Simulation summary

Within PBEsol ΔSCF on r2SCAN+rVV10 geometries, a surface W atom (bonded to 10 W, and to S and F of the adsorbate; level with the adsorbate-free surface's top heavy atom) beside reacted SF6 (split into FS (on W) and 5 × F (on W)) on clean W(110) (adsorbed at a surface density of 0.88 × 10¹⁴ per cm²) (remark: its lab check passed, but had no case like this; other products may be lower) is found to have a BE(W 4f7/2) relative to the Fermi edge with single-line experimental calibration of 31.39 eV and a binding energy offset of the tungsten 4f7/2 photoemission peak from the substrate's own peak of 0.00 eV.